First-principles data

[PET-OMAD-S (machine-learned potential)] Bi1 Li2 Nb1 O6 [R-3, no. 148]: volume = 11.2 Å³ per atom
[PBE+U] O4 V1 W1 [P21/c, no. 14], ferromagnetic order: density of states within about 0.4 eV of the Fermi level = 0.380 states/eV per atom, spin polarisation near the Fermi level = -2.90 %, largest spin moment on one atom = 1.899 μB